compound; symmetry; functional; remark; mixing enthalpy with respect to Fmm2 ZrCl2 and Fmm2 HfCl2 [meV atom⁻¹]
Hf3ZrCl8; Cm; optB88-vdW; doubtful: it includes the strain energy of another functional's geometry; 0.062